Y$_{2}$NiAl$_{8}$ in P4/mmm, neutral Al interstitial (Al$_\text{i}$), supercell size: 33 atoms by PBEsol → DOS near E$_{F}$ (about ±0.4 eV) 0.380 states/eV per atom
wurtzite ZnTe, Ni on the Zn site (Ni$_\text{Zn}$), site fraction 1/18 by HSE06 → total spin magnetic moment of the cell 2 μ_B
Ba$_{4}$Mo$_{2}$S$_{5}$O$_{3}$ in C2/m by r2SCAN → mean nearest-neighbor distance d$_{NN}$(O) 2.055 Å, mean nearest-neighbor distance d$_{NN}$(S) 2.532 Å
Ga$_{3}$AlAs$_{3}$Sb in Cm by SCAN0 → median energy of optical excitations 5.311 eV
W$_{8}$Mo (110) surface in I4/mmm, thickness t = 20.0 Å by PET-OMat-S (machine-learned potential) → E$_{surf}$ 3.17 J/m²
ZrTiTa$_{2}$Ge$_{2}$ in Cmcm by SOGGA11 → formation energy -0.67 eV per atom
Ir$_{3}$PtGa$_{4}$ in P4/mmm, neutral vacancy on the Ga sublattice (V$_\text{Ga}$) (14-fold site), pure-element reservoirs, 32-atom supercell by PET-OMAD-S (machine-learned potential) → formation enthalpy 1.70 eV
In7P2As2Sb3 in R3m, Ga substituting for In (site 6 of 7), 14.3% Ga by HSE06 → calculated E$_{LUMO}$ − E$_{HOMO}$ 0.000 eV
Cd$_{2}$SnBr$_{6}$ in C2/m, freestanding sheet, layer number N = 1 by HSE06+D3 → valence band maximum below the vacuum level 6.94 eV
Zr$_{4}$InC$_{2}$S (11$\bar{2}$0) surface in P$\bar{6}$m2, thickness t = 6.7 Å by WC → calculated electronic band gap 0.00 eV
Ca$_{2}$MnI$_{6}$, freestanding sheet by LDA → valence band maximum below the vacuum level 6.40 eV
Cd2Zn3S2Te3 in R3m, neutral Zn interstitial, 30-atom cell, from the pure elements by r2SCAN+rVV10+SOC (remark: doubtful: it includes the strain energy of another functional's geometry) → formation enthalpy 0.91 eV
V$_{2}$WMoS$_{8}$ in P$\bar{6}$m2, neutral Mo-on-vanadium antisite defect (Mo$_\text{V}$), supercell size: 36 atoms by r2SCAN+D3(BJ) → DOS near E$_{F}$ (about ±0.4 eV) 0.204 states/eV per atom, DOS spin polarization near E$_{F}$ -46.56 %, total spin magnetic moment of the cell 4.426 μ_B, maximum spin magnetic moment on a single atom 0.952 μ_B
Nb$_{4}$MoGe$_{3}$ in I4/mcm by SevenNet-0 (machine-learned potential) (remark: without LO-TO splitting) → highest Γ-point phonon frequency 266 1/cm
Sr2MgPt2Sn3 in Cm by PET-OMat-S (machine-learned potential) → V/N 25.1 A^3/atom
CrPd$_{2}$Au$_{6}$ in C2/m by PET-OMat-S (machine-learned potential) (remark: not the ground state) → compression modulus 117 GPa
ZrRh2Cu in P4/mmm, neutral C interstitial, 32-atom cell by r2SCAN+SOC → DOS near E$_{F}$ (about ±0.4 eV) 0.377 states/eV per atom
Sc$_{6}$ZnAl$_{5}$ in Cmmm by MACE-MPA-0 (machine-learned potential) (remark: without LO-TO splitting) → highest Γ-point phonon frequency 296 1/cm
LaPdAgAl$_{2}$ in Cmme, Pb on the Al site (Pb$_\text{Al}$) (5-fold site), site fraction 1/12 by r2SCAN → lattice constant a 6.302 Å, b-axis length 6.252 Å, cell parameter along the c axis 10.64 Å, mean dopant–neighbour distance over the 5 closest atoms 2.764 Å, ΔV/V (per-atom volumes) 1.718 %
Sr2PbO4-type Cd$_{2}$SnO$_{4}$, Zr on the Sn site (Zr$_\text{Sn}$), site fraction 1/4 by r2SCAN → lattice constant a 5.578 Å, b-axis length 9.984 Å, cell parameter along the c axis 3.211 Å, mean dopant–neighbour distance over the 6 closest atoms 2.116 Å, ΔV/V (per-atom volumes) 0.683 %
Ru$_{4}$Ir$_{5}$ in I4/mmm by r2SCAN → lattice constant a 8.095 Å, cell parameter along the c axis 3.815 Å
Ni$_{4}$Si (110) surface in I4/m, thickness t = 3.8 Å by PBEsol → E$_{surf}$ 2.81 J/m²
CrIr$_{4}$, (110) thin film, t$_{film}$ ≈ 8 Å, surface ∥ parent {210}_cubic, outermost Ir → Au by HSE06 → calculated electronic band gap 0.00 eV
Pd2BiO4 in P-1, Pt substituting for Pd (site 3 of 4), 1 in 8 by r2SCAN+SOC → DOS near E$_{F}$ (about ±0.4 eV) 0.241 states/eV per atom